{"formula": "Cr2Pd6Ni", "sg": "Fmmm", "xc": "GGA-PBEsol", "remark": "not the ground state", "aggregate compressional wave velocity VP [km/s]": 5.203, "isotropic aggregate VS [km/s]": 2.627, "Debye temperature ΘD from the average sound velocity [K]": 366.7}
{"formula": "cubic Ga₆CrLa₂", "sg": "Fm3̄m", "xc": "PET-OMat-S (machine-learned potential)", "remark": "not the ground state", "aggregate compressional wave velocity VP [km/s]": 4.044, "isotropic aggregate VS [km/s]": 2.204, "Debye temperature ΘD from the average sound velocity [K]": 268.3}
{"formula": "Cd2SiGeP3As", "sg": "P1", "xc": "GGA-PBEsol", "aggregate compressional wave velocity VP [km/s]": 5.151, "isotropic aggregate VS [km/s]": 2.804, "Debye temperature ΘD from the average sound velocity [K]": 331.3}
{"formula": "cubic CrNb", "sg": "Pm3̄m", "xc": "MACE-MPA-0 (machine-learned potential)", "aggregate compressional wave velocity VP [km/s]": 6.183, "isotropic aggregate VS [km/s]": 2.461, "Debye temperature ΘD from the average sound velocity [K]": 335.9}
{"formula": "rhombohedral ZnCo₃", "sg": "R3̄m", "xc": "GGA-PBEsol", "aggregate compressional wave velocity VP [km/s]": 5.753, "isotropic aggregate VS [km/s]": 2.946, "Debye temperature ΘD from the average sound velocity [K]": 442.2}
{"formula": "monoclinic Cd₄BeSe₂S₃", "sg": "C2", "xc": "GGA-PBEsol", "aggregate compressional wave velocity VP [km/s]": 4.263, "isotropic aggregate VS [km/s]": 2.079, "Debye temperature ΘD from the average sound velocity [K]": 243.0}
{"formula": "orthorhombic Co₆TaTi₅", "sg": "Cmmm", "xc": "GGA-PBEsol", "aggregate compressional wave velocity VP [km/s]": 5.499, "isotropic aggregate VS [km/s]": 2.434, "Debye temperature ΘD from the average sound velocity [K]": 348.4}
{"formula": "GdNi4Si", "sg": "Cmmm", "xc": "GGA-PBEsol", "aggregate compressional wave velocity VP [km/s]": 5.554, "isotropic aggregate VS [km/s]": 2.952, "Debye temperature ΘD from the average sound velocity [K]": 415.2}
{"formula": "monoclinic Zn₂HgMgSe₂S₂", "sg": "Cm", "xc": "GGA-PBEsol", "aggregate compressional wave velocity VP [km/s]": 4.108, "isotropic aggregate VS [km/s]": 2.005, "Debye temperature ΘD from the average sound velocity [K]": 235.6}
{"formula": "cubic Mo₃V", "sg": "Fm3̄m", "xc": "PET-OMat-S (machine-learned potential)", "aggregate compressional wave velocity VP [km/s]": 6.225, "isotropic aggregate VS [km/s]": 3.153, "Debye temperature ΘD from the average sound velocity [K]": 425.3}
{"formula": "tetragonal Pt₂Mo₂Ti₃Ta", "sg": "I4mm", "xc": "GGA-PBEsol", "aggregate compressional wave velocity VP [km/s]": 4.947, "isotropic aggregate VS [km/s]": 2.253, "Debye temperature ΘD from the average sound velocity [K]": 303.0}
{"formula": "double perovskite ReInSr₂O₆", "xc": "GGA-PBEsol", "aggregate compressional wave velocity VP [km/s]": 5.734, "isotropic aggregate VS [km/s]": 2.916, "Debye temperature ΘD from the average sound velocity [K]": 413.2}
{"formula": "monoclinic AlIn₅As₃PSb₂", "sg": "Pm", "xc": "PET-OMAD-S (machine-learned potential)", "aggregate compressional wave velocity VP [km/s]": 3.984, "isotropic aggregate VS [km/s]": 2.142, "Debye temperature ΘD from the average sound velocity [K]": 232.1}
{"formula": "monoclinic Ni₁₀TiTa", "sg": "C2/m", "xc": "GGA-PBEsol", "aggregate compressional wave velocity VP [km/s]": 5.963, "isotropic aggregate VS [km/s]": 3.109, "Debye temperature ΘD from the average sound velocity [K]": 463.0}
{"formula": "monoclinic CuAuK₄AsP", "sg": "Cm", "xc": "GGA-PBEsol", "aggregate compressional wave velocity VP [km/s]": 3.175, "isotropic aggregate VS [km/s]": 1.724, "Debye temperature ΘD from the average sound velocity [K]": 191.0}
{"formula": "tetragonal Ni₈MoV", "sg": "P4/m", "xc": "GGA-PBEsol", "aggregate compressional wave velocity VP [km/s]": 6.388, "isotropic aggregate VS [km/s]": 3.289, "Debye temperature ΘD from the average sound velocity [K]": 493.6}
{"formula": "rhombohedral NiRhV₃Ta₃", "sg": "R3", "xc": "GGA-PBEsol", "aggregate compressional wave velocity VP [km/s]": 5.436, "isotropic aggregate VS [km/s]": 2.888, "Debye temperature ΘD from the average sound velocity [K]": 393.6}
{"formula": "monoclinic Al₃Pt₂SrBa", "sg": "Cm", "xc": "HSE", "aggregate compressional wave velocity VP [km/s]": 4.010, "isotropic aggregate VS [km/s]": 2.201, "Debye temperature ΘD from the average sound velocity [K]": 256.1}
{"formula": "tetragonal Nb₂Ti₃ZrSb₂", "sg": "I4mm", "xc": "GGA-PBEsol", "aggregate compressional wave velocity VP [km/s]": 5.475, "isotropic aggregate VS [km/s]": 2.986, "Debye temperature ΘD from the average sound velocity [K]": 376.1}
{"formula": "orthorhombic Ir₂InYO₇", "sg": "Imma", "xc": "r²SCAN", "aggregate compressional wave velocity VP [km/s]": 6.215, "isotropic aggregate VS [km/s]": 3.312, "Debye temperature ΘD from the average sound velocity [K]": 486.3}
{"formula": "In5Ga3P4As4", "sg": "Cm", "xc": "MACE-MPA-0+D3(BJ) (machine-learned potential)", "aggregate compressional wave velocity VP [km/s]": 4.591, "isotropic aggregate VS [km/s]": 2.399, "Debye temperature ΘD from the average sound velocity [K]": 273.1}
{"formula": "orthorhombic Al₃In₂P₃As₂", "sg": "Imm2", "xc": "GGA-PBEsol", "aggregate compressional wave velocity VP [km/s]": 5.557, "isotropic aggregate VS [km/s]": 3.047, "Debye temperature ΘD from the average sound velocity [K]": 354.4}
{"formula": "cubic SnCr₁₂Si₃", "sg": "Fm3̄", "xc": "GGA-PBEsol", "aggregate compressional wave velocity VP [km/s]": 7.759, "isotropic aggregate VS [km/s]": 4.441, "Debye temperature ΘD from the average sound velocity [K]": 647.5}
{"formula": "AlIn2B3P3Sb3", "sg": "P31m", "xc": "r²SCAN", "aggregate compressional wave velocity VP [km/s]": 5.622, "isotropic aggregate VS [km/s]": 3.346, "Debye temperature ΘD from the average sound velocity [K]": 399.6}
{"formula": "triclinic SnGe₄CSi₂", "sg": "P1", "xc": "GFN1-xTB (tight binding)", "aggregate compressional wave velocity VP [km/s]": 5.383, "isotropic aggregate VS [km/s]": 2.868, "Debye temperature ΘD from the average sound velocity [K]": 348.2}
{"formula": "triclinic GaAl₅P₅As", "sg": "P1", "xc": "r²SCAN", "aggregate compressional wave velocity VP [km/s]": 7.356, "isotropic aggregate VS [km/s]": 4.220, "Debye temperature ΘD from the average sound velocity [K]": 506.9}
{"formula": "orthorhombic ZnBe₃Te₂S₂", "sg": "Cmm2", "xc": "optPBE-vdW", "aggregate compressional wave velocity VP [km/s]": 5.253, "isotropic aggregate VS [km/s]": 3.065, "Debye temperature ΘD from the average sound velocity [K]": 371.9}
{"formula": "triclinic Li₃NaH₁₂Si₈O₂₄", "sg": "P1", "xc": "GGA-PBEsol", "remark": "doubtful: the cell isn't fully relaxed", "aggregate compressional wave velocity VP [km/s]": 5.762, "isotropic aggregate VS [km/s]": 3.519, "Debye temperature ΘD from the average sound velocity [K]": 533.1}
{"formula": "cubic IrMn₂Si", "sg": "F4̄3m", "xc": "SevenNet-l3i5 (machine-learned potential)", "aggregate compressional wave velocity VP [km/s]": 4.812, "isotropic aggregate VS [km/s]": 1.181, "Debye temperature ΘD from the average sound velocity [K]": 172.3}
{"formula": "triclinic Sn₄Ge₁₀SiC", "sg": "P1", "xc": "MACE-MPA-0 (machine-learned potential)", "aggregate compressional wave velocity VP [km/s]": 4.293, "isotropic aggregate VS [km/s]": 2.254, "Debye temperature ΘD from the average sound velocity [K]": 259.3}
{"formula": "cubic CmCd₃O₄", "sg": "Pm3̄m", "xc": "GGA-PBEsol", "aggregate compressional wave velocity VP [km/s]": 4.541, "isotropic aggregate VS [km/s]": 2.186, "Debye temperature ΘD from the average sound velocity [K]": 303.4}
{"formula": "Sc3PdGaSn", "sg": "I4/mmm", "xc": "GGA-PBEsol", "aggregate compressional wave velocity VP [km/s]": 4.605, "isotropic aggregate VS [km/s]": 2.326, "Debye temperature ΘD from the average sound velocity [K]": 289.4}